Task: estimate the GGA-PBEsol result for a neutral aluminum vacancy defect (14-fold site) in MnCo2Al3 (space group P4/mmm) (24-atom cell, μ_i = μ_i(pure element)).
Answer: E_form 3.25 eV

Task: estimate the TM result for strontium on the yttrium site in YFeC (space group P4_2/mmc) (site fraction 1/8) (remark: doubtful).
Answer: total spin magnetic moment of the cell 9.717 Bohr magnetons

Task: estimate the r²SCAN result for neutral platinum on the iron site (site 2 of 3) in Fe5Pt4Pd (space group C2/m) (simulation box of 30 atoms).
Answer: electronic DOS in a window of about ±0.4 eV centered on the Fermi energy 0.596 states/eV per atom, electron spin polarization in an energy window around E_F -47.35 %, total spin magnetic moment of the cell 49.77 Bohr magnetons and max. atomic spin moment m_s 3.247 Bohr magnetons

Q: What does BLYP give for Pb substituting for Ge in GeCu2O4 (space group C2/c) (1 in 4)?
A: The calculated E_LUMO − E_HOMO is 0.000 eV.

Q: What does HSE give for the (11-20) surface of Th2N2Se (space group P-3m1) (6.0 Å film)?
A: The calculated minimum direct band gap is 2.259 eV.

Q: What does optB88-vdW give for the (110) surface of MgPtPdAl (space group F-43m) (13.1 Å film)?
A: The electronic DOS in a window of about ±0.2 eV centered on the Fermi energy is 0.411 states/eV per atom.

Q: What does HISS give for Mn3Fe4 (space group C2/m)?
A: The calculated bandgap is 0.00 eV.

Task: estimate the HSE03 result for the (11-20) surface of TaWN2 (space group P3m1) (4.5 Å film) (remark: doubtful: the cells may differ in a second way, such as a distortion that only some of them made, so their differences needn't come from the stated change).
Answer: calculated bandgap 0.00 eV

Task: estimate the r²SCAN result for cobalt on the nickel site in trirutile nickel tantalate (site fraction 1/4).
Answer: a-axis lattice constant 4.733 Å, c-axis length 9.093 Å, avg. dopant–NN distance (6 neighbors) 2.093 Å and relative change in volume per atom 0.304 %

Task: estimate the DFT-LDA result for neutral niobium on the molybdenum site in Nb2MoSi2 (space group P4/mbm) (simulation box of 30 atoms).
Answer: electronic DOS in a window of about ±0.4 eV centered on the Fermi energy 0.634 states/eV per atom

Task: estimate the r2SCAN+rVV10 result for FeSbSe(010) (space group P2_1/c) (12.1 Å slab).
Answer: EA 4.64 eV

Task: estimate the DFT-LDA result for substitutional bromine in selenium (Se) (space group Pm-3m) (site fraction 1/32).
Answer: energy of substitution -0.34 eV